## ordered GeSe₀.₇₅S₀.₂₅ in P1̄, No. 2, Be replacing Ge, an ordered alloy, on the 2i site with 1 S + 2 Se neighbours at a mean 2.53 Å
HSE06 results
remark: a lower state may be missing
only stable charge: 0.00 e

## tetragonal lead titanate in P4mm, No. 99, Be replacing Pb
HSE06 results
only stable charge: 0.00 e

## CdTe (cadmium telluride), Mn replacing Cd
HSE06 results
remark: this method missed its lab check
only stable charge: 0.00 e

## GaSb (gallium antimonide), Gd replacing Ga
r2SCAN+rVV10 with HSE06 band edges results
only stable charge: 0.00 e

## ordered Ga₀.₈₇₅Al₀.₁₂₅As in F4̄3m, No. 216, Sc replacing Al, an ordered alloy
HSE06 results
only stable charge: 0.00 e

## Ge4SeS3 in P-1, Pb on Ge's site, an ordered alloy, on the 2i site with 3 S neighbours at a mean 2.44 Å
HSE06 results
only stable charge: 0.00 e

## cubic BAs in F-43m, interstitial K
HSE06 results
remark: the carriers may be the host's own; a lower state may be missing; a further charge may be stable; this method missed its lab check
only stable charge: 1 e

## ordered Mg₀.₁₂₅Zn₀.₈₇₅Se in F4̄3m, No. 216, O replacing Se, an ordered alloy, on the 16e site with 3 Zn + 1 Mg neighbours at a mean 2.47 Å
HSE06 results
only stable charge: 0.00 e